α-cristobalite SiO2(101) with 4.9 F per nm², surface Si atom (bonded to 4 O; 2.9 Å below the surface's top heavy atom; one of 4 alike)
functional: r2SCAN ΔSCF on r2SCAN+rVV10 geometries
remark: its lab check passed, but had no case like this
E_B(Si 2p3/2) (E_vac = 0, calibrated to one experimental line): 109.77 eV

Si(111) slab with every first-layer Si singly terminated by H, surface Si atom (bonded to H and 3 Si; level with the surface's top heavy atom; one of 9 alike)
functional: PBEsol ΔSCF on r2SCAN+rVV10 geometries
E_B(Si 2p3/2) (E_vac = 0, calibrated to one experimental line): 104.27 eV
ΔE_B(Si 2p3/2) relative to the substrate line: 0.15 eV